Computed values

| Crystal | Symmetry | Functional | Result |
|---|---|---|---|
| La2MgIn2 | C2/m, monoclinic | r2SCAN | mean La Bader volume 28.4 Å3; mean Mg Bader volume 10.1 Å3; mean In Bader volume 42.5 Å3 |
| Sc5FeZn4 | P4/mmm, tetragonal | r2SCAN | mean Sc Bader volume 12.1 Å3; mean Fe Bader volume 23.2 Å3; mean Zn Bader volume 24.3 Å3 |
| LiLa2Pt4Si3 | P-4m2, tetragonal | r2SCAN | mean Li Bader volume 3.0 Å3; mean La Bader volume 20.4 Å3; mean Pt Bader volume 24.7 Å3; mean Si Bader volume 13.2 Å3 |
| tetragonal strontium magnesium tungstate | - | r2SCAN | mean Sr Bader volume 15.8 Å3; mean Mg Bader volume 4.5 Å3; mean W Bader volume 8.3 Å3; mean O Bader volume 13.2 Å3 |
| BaIn2P2 | P2/m, monoclinic | r²SCAN+rVV10 | mean Ba Bader volume 27.2 Å3; mean In Bader volume 24.6 Å3; mean P Bader volume 30.5 Å3 |
| Fr2PoBr6 | Fm-3m, cubic | r²SCAN+rVV10 | mean Fr Bader volume 42.5 Å3; mean Po Bader volume 20.5 Å3; mean Br Bader volume 38.5 Å3 |
| Rb3Be2PaO6 | P-3m1, trigonal | r2SCAN | mean Rb Bader volume 26.2 Å3; mean Be Bader volume 1.7 Å3; mean Pa Bader volume 15.6 Å3; mean O Bader volume 17.7 Å3 |
| C14H14F3NO2 | P-1, triclinic | r²SCAN+rVV10 | mean C Bader volume 8.7 Å3; mean H Bader volume 6.2 Å3; mean O Bader volume 16.8 Å3; mean N Bader volume 10.4 Å3; mean F Bader volume 15.0 Å3 |
| Eu3Au | Pnma, orthorhombic | r2SCAN | mean Eu Bader volume 31.9 Å3; mean Au Bader volume 41.6 Å3 |
| NaPuSn2Cl8 | P-1, triclinic | r²SCAN+U | mean Na Bader volume 10.0 Å3; mean Pu Bader volume 21.0 Å3; mean Sn Bader volume 24.2 Å3; mean Cl Bader volume 34.4 Å3 |
| BaMg5Ge2 | Immm, orthorhombic | r2SCAN | mean Ba Bader volume 30.1 Å3; mean Mg Bader volume 11.8 Å3; mean Ge Bader volume 49.0 Å3 |
| Pd2Pt3 | I4/mmm, tetragonal | r2SCAN | mean Pd Bader volume 13.9 Å3; mean Pt Bader volume 16.0 Å3 |
| Ag2Ni2RhO6 | C2/m, monoclinic | r²SCAN+U | mean Ag Bader volume 21.8 Å3; mean Ni Bader volume 7.7 Å3; mean Rh Bader volume 10.9 Å3; mean O Bader volume 11.5 Å3 |
| Pd5AlSe | P4/mmm, tetragonal | r2SCAN | mean Pd Bader volume 17.2 Å3; mean Al Bader volume 7.1 Å3; mean Se Bader volume 17.2 Å3 |
| Ba2Ag4GaSn3 | P-4m2, tetragonal | r2SCAN | mean Ba Bader volume 27.7 Å3; mean Ag Bader volume 24.5 Å3; mean Ga Bader volume 22.6 Å3; mean Sn Bader volume 28.2 Å3 |
| Zr2Ir2Sn | P4/mbm, tetragonal | r2SCAN | mean Zr Bader volume 12.9 Å3; mean Ir Bader volume 23.0 Å3; mean Sn Bader volume 23.1 Å3 |
| K2UZrS6 | P21/c | r²SCAN+rVV10 | mean K Bader volume 20.5 Å3; mean U Bader volume 17.3 Å3; mean Zr Bader volume 12.5 Å3; mean S Bader volume 30.1 Å3 |
| TaRuZn | Cmcm, orthorhombic | r2SCAN | mean Ta Bader volume 14.5 Å3; mean Ru Bader volume 19.4 Å3; mean Zn Bader volume 12.5 Å3 |
| Ta4Nb2W3 | P-3m1, trigonal | r2SCAN | mean Ta Bader volume 16.1 Å3; mean Nb Bader volume 15.5 Å3; mean W Bader volume 19.6 Å3 |
| Fr2LiAmI6 | Fm-3m, cubic | r²SCAN+rVV10 | mean Fr Bader volume 47.0 Å3; mean Li Bader volume 4.1 Å3; mean Am Bader volume 21.8 Å3; mean I Bader volume 51.9 Å3 |
| KV(HPO3)2 | Cmc2_1, orthorhombic | r²SCAN+U | mean K Bader volume 20.1 Å3; mean V Bader volume 7.9 Å3; mean H Bader volume 8.4 Å3; mean P Bader volume 3.6 Å3; mean O Bader volume 15.8 Å3 |
| LaNiO3 | Pnma, orthorhombic | r²SCAN+U | mean La Bader volume 17.0 Å3; mean Ni Bader volume 7.2 Å3; mean O Bader volume 10.9 Å3 |
| TiV7 | R-3m, rhombohedral | r2SCAN | mean Ti Bader volume 11.9 Å3; mean V Bader volume 14.4 Å3 |
| Ag7Au2 | P-62m | r2SCAN | mean Ag Bader volume 16.9 Å3; mean Au Bader volume 19.5 Å3 |